With r²SCAN+rVV10, we obtain for a CrSnO4(100) slab in No. 119 (film thickness 3.8 Å) a largest spin moment on one atom of 1.656 μB.
With HSE06, we obtain for a neutral Ga-site vacancy (V_Ga) in Na2Ga2GeS6 in No. 43 (pure-element reservoirs, 44-atom supercell) a formation energy of 4.32 eV.
Calculations on a sheet of Li2PdI6 in P-31m (2 layers) with rev-vdW-DF2 yield a cleavage energy of 0.20 J/m2.
With HSE06, we obtain for a neutral N-site vacancy (V_N) (next to 4 Hf and 2 Mg) in MgHf3N4 in No. 221 (32-atom host supercell) a density of states within about 0.4 eV of the Fermi level of 0.153 states/eV per atom.
Calculations on a SrMgPd2(11-20) slab in No. 166 (film thickness 6.8 Å) with vdW-DF-C09 yield a surface energy of 1.20 J/m2.
Calculations on a neutral O self-interstitial (O_i) in PNO in No. 24 (48-atom host supercell) with DD-RSH-CAM yield a theoretical widest gap near the Fermi level of 8.770 eV and a theoretical gap between filled and empty levels of 8.770 eV.
With HSE06, we obtain for the (100) surface of BaCaPt in P4/nmm (7.1 Å film) (remark: doubtful: it includes the strain energy of another functional's geometry) a surface energy of 0.42 J/m2.
Calculations on Hf4GePN2 in No. 187 with PBEsol yield a volume of 14.6 Å³/atom.
With r2SCAN, we obtain for Y2RuPt3Ga4 in No. 115 a lattice constant a of 4.261 Å and a lattice constant c of 10.05 Å.
With SOGGA, we obtain for Ti at the Nb position (Ti_Nb) (site 3 of 3) in NbSe2 (niobium diselenide) in No. 187 (substitution level 1/12) (remark: doubtful: it includes the strain energy of another functional's geometry) a substitution energy of -0.10 eV.
With LDA, we obtain for an InAl3N2As2(11-20) slab in No. 156 (film thickness 3.6 Å) a theoretical smallest direct gap of 1.967 eV.
Calculations on MgYAu2 in No. 123 with HSE12s yield a theoretical band gap of 0.00 eV.
Calculations on Pt at the Ir position (Pt_Ir) in SrIrZn2 in No. 160 (substitution level 1/8) with HSE06 yield a substitution energy of -1.30 eV.
With r²SCAN+D3(BJ)-ATM, we obtain for N at the O position (N_O) (3-fold site) in AgPd2AuO4 in No. 10 (substitution level 1/12) a substitution energy of 2.93 eV.
Calculations on P substituting for Se (site 6 of 7) in Sn3GeSSe7 in Cm (1 in 21) with r²SCAN+D3(BJ) yield a theoretical widest gap near the Fermi level of 0.405 eV and a theoretical gap between filled and empty levels of 0.000 eV.
Calculations on Rb2CdNiF6 in Fm-3m with r2SCAN (remark: not the ground state) yield a formation energy of -2.67 eV/atom.